| Crystal | Symmetry | System | Method | Remark | Result |
|---|---|---|---|---|---|
| a-In-Zn-O (cation ratio In:Zn = 2:1) | - | O atom (bonded to 2 In and 1 Zn at 1.99 to 2.09 Å), undefected host, quenched structure no. 7 | r2SCAN with semicore states | such values missed their lab check; a learned potential made the glass | C_Q(¹⁷O) -2.94 MHz |
| H3PO4-aided aqueous reaction of water with the SiCN model cluster SiF3-NHSi(CH3)3 that breaks the Si–N bond | - | 3 extra explicit H2O, [etchant] = 1 M, associative pathway | r2SCAN-D4/SMD//B3LYP-D4 | this method missed its lab check | Gibbs free energy of the third intermediate (adduct) relative to the separated reactants at 25 °C -42.1 kJ mol⁻¹; ΔG‡(TS4) vs. separated reactants, Si-O breaks, 2 H transfers, 25 °C 11.4 kJ mol⁻¹; Gibbs free energy of the fourth intermediate (adduct) relative to the separated reactants at 25 °C -9.2 kJ mol⁻¹; ΔG(TS5, Si-N breaking) at 25 °C relative to separated reactants 6.2 kJ mol⁻¹; free energy of the product complex with respect to the isolated reactants at 25 °C -60.7 kJ mol⁻¹ |
| wurtzite AlN | P6_3mc | magnesium–lithium complex (Mg(Al)–Li(Al)), charge 0, spin 3/2, about Cs symmetry, nucleus: N with 3 Al at 1.89 to 1.92 Å and 1 Li at 2.12 Å, 3.46 Å from the atom with the most spin, mean of 2 alike | HSE06 | - | isotropic part of the nitrogen-14 hyperfine tensor 6.29 MHz; ¹⁴N anisotropic hyperfine constant b (A∥ = a + 2b) 11.5 MHz; ¹⁴N quadrupole coupling constant e²qQ/h 5.58 MHz; asymmetry of the EFG tensor 0.01; spin-up minus spin-down electron count in the atom's Voronoi cell 0.738 electrons; net s-electron spin within the atom's projector augmented-wave sphere 0.016 electrons |
| HfO2, tetragonal, S.G. P42/nmc, cation sites 12.5% Sc and 6.25% Mo | - | relaxed lattice parameters and positions (zero stress), one Hf26Sc4Mo2O64 SQS, no configurational averaging | PBEsol | not checked against measurements; the tetragonal cell is distorted, and is tetragonal only on average | min(apc, bpc, cpc) 5.043 angstrom; intermediate pseudocubic lattice constant 5.066 angstrom; length of the longest pseudocubic cell edge 5.153 angstrom |
| zinc-blende GaAs | F-43m | As on Ga's site next to Zn on Ga's site, in its lowest form at each charge | DD-r2SCAN | - | minimum principal component of the elastic dipole tensor for q = 0 (positive = expansive) 1.7 eV; middle principal value of the elastic dipole tensor Pij at q = 0 (positive = expands the crystal) 3.5 eV; elastic dipole tensor, max. principal value (q = 0, > 0 for expansion) 3.8 eV |
| ferroelectric Pca2_1 Hf0.5Zr0.5O2(001) film sandwiched between O-terminated IrO2(100) electrodes under short-circuit conditions | - | 8 cation planes thick, ordered alloy, rutile IrO2 strained to fit the film, abrupt single-domain model, polarization counted from cubic fluorite, with 1/2 N added for each outermost cation at its top interface, polarized away from the top interface, at the interface that the polarization points away from | r2SCAN+rVV10 | not checked against measurements; an electrode reconstructed; the film reconstructed here | area-normalised count of contacts from film zirconium to electrode oxygen 3.8 per nm²; shortest distance from a film zirconium atom to an electrode oxygen atom 1.89 angstrom; mean separation of film Zr and electrode O atoms in contact across the interface 2.07 angstrom; area-normalised count of contacts from film oxygen to electrode iridium 5.0 per nm²; shortest distance from a film oxygen atom to an electrode iridium atom 1.99 angstrom; mean separation of film O and electrode Ir atoms in contact across the interface 2.02 angstrom |
| CdS | F-43m | fully relaxed (111)[11-2] shear deformation | HSE06 on r2SCAN geometries | on a coarse k-mesh that may miss the band edges | Eg at the highest stress reached with r2SCAN 1.67 eV |
| thermally activated ALD of ruthenium on Ru(10-15) using Ru(η5-C5H4Et)(η5-2,4-Me2C5H5)/N2H4 cycles | - | doses: 10 Pa for 2 s then 100 Pa for 10 s, with 5 s purges, dmpd: 2,4-dimethylpentadienyl | a mean-field microkinetic model on optB88-vdW//rev-vdW-DF2 (worse than guessing on published processes) | this model missed its lab check; every site acts as a step edge in the model; the precursor already loosens a ligand as it lands; the model has no sink for the precursor's carbon, so any that stays limits growth; self-limited growth, with solid C favoured | net per-cycle Ru growth at 400 °C 0.22 atoms/nm² |
| hydroxylated wurtzite ZnO(10-10), with 3.0 terminal OH, 3.0 bridging OH and 3.0 H2O per nm² | - | reaction O-H* + SiH(NMe2)3 → O-SiH(NMe2)2* + HNMe2 (first ligand exchange), 1.34 nm² cell | r2SCAN+rVV10 | - | R(H-N) in the transition-state geometry, new bond 1.35 angstrom; R(Si-O) in the transition-state geometry, new bond 1.80 angstrom; TS bond length of the O–H bond that is cleaved 1.21 angstrom; TS bond length of the Si–N bond that is cleaved 1.88 angstrom; lower bound on the imaginary vibrational wavenumber of the transition state 833 1/cm |
| zinc blende GaP | F-43m | zinc–magnesium complex (Zn(Ga)–Mg(Ga)), charge -1, spin 1/2, about Cs symmetry, nucleus: P with 3 Ga at 2.33 to 2.35 Å and 1 Mg at 2.48 Å, 4.05 Å from the atom with the most spin | HSE06 | probably depends on the cell's size | spin-up minus spin-down electron count in the atom's Voronoi cell 0.052 electrons; net s-electron spin within the atom's projector augmented-wave sphere 0.002 electrons; l = 1 component of the spin population in the atom's PAW sphere 0.033 electrons |
| pristine Ta(110) surface | - | reaction WF5* → WF4* + F* (further dissociation; following WF6 → WF5* + F*; the grafted W is bonded to four Ta of the surface), 1.23 nm² slab cell | r2SCAN+rVV10 | not checked against measurements; its electronic state is in doubt; the starting surface has a lower form | reaction barrier 0.02 eV |
| CH3CH(CH2)CH3 group transfer from adsorbed Al(CH3CH(CH2)CH3)F2 to the Al-terminated Ni2Al3(10-11) surface leaving adsorbed AlF2 | - | - | RPBE//rev-vdW-DF2 | this method puts whole depositions too far uphill | energy of reaction with all species adsorbed separately 0.35 eV |